oxygen vacancy near the a-SiO2/a-InGaZnO4 interface (model 2), 1.2 Å into the amorphous InGaZnO4 from interface 1, at a site bonded to 1 In + 2 Zn by HISS (remark: one site in one model; the glass itself may hold the carrier; the defect moves or rebonds away from this site; a nearby site is lower; not converged with the cell's size; a lower structure may be missing; the same calculation in HSE06 missed its lab check) → (+2/0) charge transition level above the a-InGaZnO4 VBM 3.53 eV